Calculated properties

orthorhombic Al$_2$Pt$_6$Ni (space group Fmmm, No. 69) was studied in r2SCAN meta-GGA, where its calculated band gap equals 0.00 eV.

tetragonal Bi$_4$Pt$_4$Hf$_3$ (space group I-42m, No. 121) was studied in HSE06 hybrid DFT, where its calculated band gap equals 0.51 eV.